AlN, Al-site Ir (IrAl), charge +1, spin 1/2, about C1 symmetry, nucleus: Al with 4 N at 1.87 to 1.88 Å, 3.25 Å from the atom with the most spin by r²SCAN on HSE06 geometries (remark: the sign means little, as η is near 1) -> ²⁷Al CQ 2.20 MHz
α-Al2O3 [No. 167], F–La defect pair (FO–LaAl), charge 0, spin 1/2, about C1 symmetry, nucleus: Al with 5 O at 1.78 to 2.07 Å, 2.79 Å from the atom with the most spin by DD-PBE0 on HSE06 geometries (remark: this charge is never the stable one; the sign means little, as η is near 1) -> ²⁷Al CQ -4.79 MHz